First-principles data

Within r2SCAN meta-GGA, FeNiIrZn in I-4m2 is found to have a Fe 3d PDOS at EF (states/eV/Fe atom) of 0.35, a Ni 3d PDOS at EF (states/eV/Ni atom) of 0.44, an Ir 5d PDOS at EF (states/eV/Ir atom) of 0.30 and a Zn 3d PDOS at EF (states/eV/Zn atom) of 0.011.
KAgCdS2 in #13 was studied in r²SCAN+rVV10 shifted to the HSE06 gap, where its long-wavelength limit of the optical refractive index n∞ equals 2.20, its ion-clamped dielectric constant equals 4.85, its real part of the complex refractive index at 589 nm equals 2.31, its optical birefringence (λ → ∞) equals 0.048, its birefringence value (Δn) at λ = 589 nm equals 0.075 and its Abbe coefficient equals 14.
Within r2SCAN meta-GGA, K2IrTa3O12 in R-3m is found to have a mean atoms-in-molecules (AIM) charge on K of 0.93 e, a mean atoms-in-molecules (AIM) charge on Ir of 2.52 e, a mean atoms-in-molecules (AIM) charge on Ta of 3.06 e and a mean atoms-in-molecules (AIM) charge on O of -1.13 e.
Within r²SCAN+rVV10, Ba2Pt3AuBi4 in P-4m2 is found to have a real permittivity ε′ at 633 nm of -2.2 and an imaginary permittivity ε″ at 633 nm of 14.
Within r2SCAN meta-GGA, HfPd9Ga2 in #123 is found to have an absolute value of the nuclear quadrupole coupling constant of gallium of 1.04 MHz and a frequency of the uppermost Ga NQR line of 0.522 MHz.
GdMg in #123 was studied in r2SCAN meta-GGA, where its ΔHf equals -0.10 eV per atom.
Tl2Ca2O5 in #36 was studied in r2SCAN meta-GGA, where its ΔHf equals -1.89 eV per atom.
BaFePuO6 in #163 was studied in r²SCAN+U, where its convex hull distance ΔE_hull equals 109 meV atom⁻¹ and its density equals 6.16 g cm⁻³.
Within r2SCAN meta-GGA, Mn2NiAl in #119 is found to have an intraband plasma frequency of 2.45 eV, a root mean square (RMS) electron velocity on the Fermi surface of 2.93 ×10⁵ m/s, a product of electrical resistivity ρ and carrier mean free path λ of 26.5 ×10⁻¹⁶ Ω m², a ħω_p,min of 2.44 eV, an ωp,max of 2.46 eV and a ρ0λ along the best axis of 26.2 ×10⁻¹⁶ Ω m².
Y2PdPt3In2 in #156 was studied in r2SCAN meta-GGA, where its CIE L* equals 75, its CIELAB a* equals 2, its CIELAB b* equals 5 and its C* equals 5.
Within r2SCAN meta-GGA, ZrTiSb in #62 is found to have a density of electronic states at εF of 0.50 per eV per atom.
ordered PbTe0.25Se0.75 in #65 was studied in r²SCAN+rVV10 shifted to the HSE06 gap, where its long-wavelength limit of the optical refractive index n∞ equals 4.25, its ion-clamped dielectric constant equals 18.1, its real part of the complex refractive index at 589 nm equals 6.04, its optical birefringence (λ → ∞) equals 0.010, its birefringence value (Δn) at λ = 589 nm equals 0.054 and its optical absorption edge at 1 μm⁻¹ (direct transitions only) equals 1.09 eV.
Within r²SCAN+rVV10 shifted to the HSE06 gap, K3Ac2PuS6 in #12 is found to have a refractive index at 589 nm nearly normal to the ab plane of 1.97, a principal refractive index at 589 nm (3° from a) of 2.09 and a real part of the refractive index for E ∥ b at 589 nm of 2.10.
Within r²SCAN+rVV10, CaY2Se4 in #74 is found to have a closest Y–Se contact distance of 2.82 Å and a closest Ca–Se contact distance of 2.90 Å.
Ba(OH)F in #31 was studied in HSE06 hybrid DFT, where its calculated lowest direct bandgap equals 6.25 eV and its calculated Eg (with SOC) equals 6.06 eV.
Within r²SCAN+rVV10 shifted to the HSE06 gap, Rb3Na3CaBr8 in #166 is found to have an optical absorption edge at 1 μm⁻¹ (direct transitions only) of 5.53 eV, a calculated absorption onset relative to the band gap of 0.03 eV, an optical absorption edge at 10 μm⁻¹ (direct transitions only) of 6.38 eV, an α_dir(589 nm) of 0.00 per μm and a photovoltaic efficiency limit of a 0.5 μm film from direct optical transitions of 0.0 %.